Computed values

the reaction MoCp2Cl2* + H* → MoCp2Cl* + HCl* on Mo(110) precovered with 11.4 H per nm² (simulation cell of 1.75 nm² in the surface plane) was studied in rev-vdW-DF2 (remark: this method missed its lab check on clean surfaces' barriers; a lower path, on which other bonds change too, may exist; the clean surface was searched harder than the layer; only an estimate, as no saddle converged; it binds differently on the clean surface; the clean surface's cell may differ in width; the clean surface's value is doubtful), where its energy of the transition state less that on the clean surface, both relative to the gas equals 0.80 eV.

Within rev-vdW-DF2, the reaction RuCp2* → Ru(cyclo[CCHCHCHCH])(Cp)* + H* on Ru(10-15) precovered with 11.8 H per nm² (1.69 nm² cell) (remark: this method missed its lab check on clean surfaces' barriers; it binds differently on the clean surface) is found to have an energy of the transition state less that on the clean surface, both relative to the gas of 1.56 eV.

the reaction Rh(acac)(cod)* → Rh(cyclo[CH2CH2CHCHCH2CHCHCH])(acac)* + H* on Rh(111) precovered with 4.5 C2H5 per nm² (1.57 nm² cell, acac: acetylacetonate, cod: 1,5-cyclooctadiene) was studied in optB88-vdW//rev-vdW-DF2 (remark: the same calculation in rev-vdW-DF2 missed its lab check on clean surfaces' barriers; it binds differently on the clean surface), where its energy of the transition state less that on the clean surface, both relative to the gas equals 1.74 eV.

the reaction Ir(cod)(Cp)* → Ir(cyclo[CCHCHCHCH])(cod)* + H* on Ir(211) precovered with 1.6 (Cp) per nm² (1.82 nm² cell, cod: 1,5-cyclooctadiene) was studied in RPBE//rev-vdW-DF2 (remark: the barrier may be far too high, as the path may not begin at the reactant's lowest pose; the clean surface was searched harder than the layer; the clean surface's value is doubtful; it binds differently on the clean surface), where its energy of the transition state less that on the clean surface, both relative to the gas equals 1.09 eV.